We ran GGA-PBEsol on the (10-11) Ag7Cu2 surface (P-3m1) (9.7 Å film) and found that its surface energy is 1.15 J/m2.
We ran AM05 on a film, in (10-10) orientation, of LiLaAg2P2 (about 15 Å thick (on the ordered crystal's own axes), with Cu for the outermost Ag) (remark: doubtful: the gap is so narrow that the bands may be crossed or inverted) and found that its calculated smallest direct gap is 0.321 eV.
We ran r²SCAN on the point defect V_Te^× (site 3 of 3) in Pb6SeTe5 (Pmmm) (24-atom cell, from the pure elements) and found that its formation energy is 2.28 eV.
When the point defect Ga_In in InSn (P-6m2) (1 in 18) is calculated with PET-OMAD-S (machine-learned potential), the substitution energy is 0.16 eV.